| formula | space group | method | result |
|---|---|---|---|
| Sr2CmOsO6 | P21/c | r2SCAN | N$_{v}$ at 300 K 1.3e+20 cm⁻³; separation of the two highest valence bands in the VBM spin channel 0.00 eV; energy spacing ΔE between the α- and β-spin valence-band tops 0.44 eV |
| tetragonal Co$_{2}$AlGe | P4/mmm | r2SCAN | magnetic moment on the cobalt atom 0.79 μB; magnetic moment on the aluminum atom -0.04 μB |
| cubic SmRh$_{3}$C | Pm$\bar{3}$m | r2SCAN | interband imaginary permittivity ε″ at 3 eV 17; interband imaginary permittivity ε″ at 5 eV 12 |
| orthorhombic Ti$_{4}$MoNi$_{3}$ | Pmmm | r2SCAN | resistivity–mean free path product along the worst axis 17.1 ×10⁻¹⁶ Ω m² |